[DFT-PBE] CsTiCl3 (space group P63/mmc), -0.5% biaxial strain in the (0001) plane: V/N = 28.4 Å^3/atom
[DFT-PBE] orthorhombic Ba2Ge (space group Pnma), ε_[100] = -1%, uniaxial: maximum distance from Ba to its first-shell neighbors = 3.628 Å, average lateral strain = 0.293 %
[CHGNet 0.3.0 (machine-learned potential)] rhombohedral ScLaBiRuO6 (space group R3): frequency of the lowest Γ-point optical mode (negative values denote imaginary frequencies) = 79.87 1/cm
[DFT-PBE] monoclinic PtNi3 (space group C2/m), ε_[010] = +2%, uniaxial: a-axis length = 8.556 Å, b-axis length = 2.701 Å, unit-cell edge length c = 8.742 Å, theoretical density = 12.51 g/cm3, avg. NN distance rNN = 2.483 Å, shortest bond length from Ni to its first coordination sphere = 2.436 Å
[PET-MAD-S 1.6+D3(BJ) (machine-learned potential)] monoclinic MgCdZn2Se4 (space group Pm) (remark: without LO-TO splitting): highest phonon wavenumber at q = 0 (without LO–TO splitting) = 310 1/cm
[PBE0] trigonal Tl4Ga4S3Se5 (space group P3m1): calculated band gap = 1.27 eV
[PBE+D3(BJ)] trigonal Ga4TeSe2S (space group P3m1) (remark: doubtful): theoretical density = 4.908 g/cm3, unit-cell edge length c = 15.99 Å
[MEAM (force field)] hexagonal titanium(III) nitride (space group P63/mmc), ε_[11-20] = -2%, uniaxial: ΔE vs. the undeformed cell = 8.633 meV per atom, tension-positive uniaxial stress = -14.67 GPa
[r²SCAN+rVV10] monoclinic ordered ZrS1.5Se0.5 (space group Cm): calculated smallest valence-to-conduction band gap at the same k-point = 0.564 eV
[PET-OMAD-S+D3(BJ) (machine-learned potential)] trigonal ordered AlAs0.5Sb0.5 (space group P3m1), ε_[1-100] = +2%, uniaxial: V/N = 25.3 Å^3/atom
[DFT-PBE] La5Co3Al2 (space group I213): largest atomic spin magnetic moment = 0.000 μB
[DFT (LDA)] hexagonal ReNbTe4 (space group P-6m2), at 4 GPa: density of electronic states g(E) within roughly 0.2 eV on either side of the Fermi level = 0.807 states/eV per atom
[DFT-PBE] rhombohedral Na2HCl (space group R-3m), +1% biaxial strain parallel to (10-10), zero out-of-plane strain: ΔE vs. the undeformed cell = 0.497 meV per atom, mean in-plane stress (negative in compression) = 0.502 GPa
[DFT (LDA)] trigonal TiNbAlC (space group P-3m1), ε_[1-100] = +2.4%, uniaxial: a-axis length = 3.098 Å, unit-cell edge length c = 13.56 Å, theoretical density = 5.372 g/cm3, avg. NN distance rNN = 2.298 Å, shortest bond length from Nb to its first coordination sphere = 2.150 Å, maximum distance from Nb to its first-shell neighbors = 2.170 Å
[MACE-MPA-0 (machine-learned potential)] FeSe, sheet, +2% uniaxial strain along a shortest lattice vector, other dimensions held (remark: without LO-TO splitting): highest phonon wavenumber at q = 0 (without LO–TO splitting) = 274 1/cm
[DFT (LDA)] cubic perovskite KMnF3 (space group Pm-3m) (remark: not the ground state): largest atomic spin magnetic moment = 4.890 μB [measured: ordered moment 5.1 μB (perovskite, for Mn, neutron diffraction)]